Within WC, AgAuSn (space group I4mm) (remark: doubtful: it includes the strain energy of another functional's geometry) is found to have a ΔE (vs. F-43m phase) of -8.80 meV/atom.

Within HSE, HfPtGe (space group P6_3mc) (remark: doubtful: it includes the strain energy of another functional's geometry) is found to have a ΔE (vs. F-43m phase) of 99.05 meV/atom.